Computed values

When B replacing Hf (B_{Hf}) in monoclinic hafnia (charge +3, B relaxed off the site, like an interstitial beside a vacancy, no free-carrier scattering, averaged over directions) is calculated with HSE06 (partly with r2SCAN force constants) + T-matrix and Boltzmann transport (remark: the same calculation in r2SCAN missed its lab check on dopants that give free carriers; the defect's scattering is probably a little low; the host's anharmonic force constants fit less well than usual), the defect concentration n_d that lowers κ_L by 10% at 300 K is 2e+19 cm⁻³ and the defect concentration n_d that lowers κ_L by 50% at 300 K is 2.9e+20 cm⁻³.

When the reaction O-H* + InMe3 → O-InMe2* + CH4 (first ligand exchange) on OH/H-terminated GaAs(110), with one OH per surface Ga and one H per surface As (1.35 nm² cell) is calculated with transition-state theory on rev-vdW-DF2//r2SCAN+rVV10 (remark: r2SCAN+rVV10 missed its lab check on barriers), the common logarithm of the barrier-crossing frequency per free site, in s⁻¹, from the gas at 1 Torr and 100 °C is 2.0, the common logarithm of the barrier-crossing frequency per free site, in s⁻¹, from the gas at 1 Torr and 200 °C is 1.2, the common logarithm of the barrier-crossing frequency per free site, in s⁻¹, from the gas at 1 Torr and 300 °C is 0.8, the common logarithm of the barrier-crossing frequency per free site, in s⁻¹, from the gas at 1 Torr and 400 °C is 0.5, the log10 of the rate constant in s⁻¹ from the adsorbed state at 100 °C is 5.0 and the log10 of the rate constant in s⁻¹ from the adsorbed state at 200 °C is 6.7.

When an O atom (bonded to 2 Ga and 2 Zn; 2.49 Å from the defect) at interstitial H (charge -1; as H on metal; nearest metals Ga at 1.7 Å, Zn at 1.8 Å, Ga at 2.2 Å, Zn at 3.0 Å and Ga at 3.1 Å) in amorphous Ga-Zn mixed oxide with a molar Ga-to-Zn ratio of 2:1 is calculated with LAK on r2SCAN geometries (remark: such values missed their lab check; a learned potential made the glass; usually not the lowest form at this charge), the ¹⁷O NMR quadrupolar coupling parameter C_Q is 1.52 MHz.

We ran LAK on r2SCAN geometries on a Zn atom (bonded to 5 O; 3.57 Å from the defect) at an O vacancy (charge +2; the missing O was bonded to 1 In and 3 Zn; nearest metals Zn at 2.4 Å, In at 2.4 Å, Zn at 2.5 Å, Zn at 2.7 Å and Zn at 2.9 Å) in amorphous In-Zn mixed oxide with a molar In-to-Zn ratio of 1:3 (remark: such values missed their lab check; a learned potential made the glass; the sign means little, as η is near 1) and found that its C_Q(⁶⁷Zn) is 18.7 MHz.

We ran ωB97M-V//ωB97X-D3(BJ) on the gas-phase dissociation LaCl2(NHtBu) → LaCl2 + NHtBu (remark: not checked against measurements) and found that its bond dissociation energy D_0 is 4.09 eV.

We ran detailed balance with unit sticking on RPBE//rev-vdW-DF2 on H₂O adspecies on the Al termination of NiAl(100) (remark: the same calculation in rev-vdW-DF2 missed its lab check on binding energies) and found that its common logarithm of the desorption rate coefficient k_des in s⁻¹ at 200 °C is 10.5, its common logarithm of the desorption rate coefficient k_des in s⁻¹ at 300 °C is 11.3 and its common logarithm of the desorption rate coefficient k_des in s⁻¹ at 400 °C is 11.8.

We ran DD-r2SCAN on a vacancy of Si next to interstitial H in alpha-quartz SiO2 in P3221 (net spin 2 μB at charge +1 and 1 μB at charge 0) (remark: such values missed their lab check) and found that its Franck–Condon shift d_FC in charge state +1, from the geometry of charge state 0 is 2.89 eV and its Franck–Condon shift d_FC in charge state 0, from the geometry of charge state +1 is 4.52 eV.

We ran rev-vdW-DF2 on the reaction MoF6* → MoF5* + F* on Mo(110) precovered with 14.3 Al per nm² (1.12 nm² cell) (remark: this method missed its lab check on clean surfaces' barriers; the saddle is mainly another motion than the bond's breaking; the clean surface's value is doubtful; it binds differently on the clean surface) and found that its E_TS(covered) − E_TS(clean), both relative to the gas phase is -1.34 eV.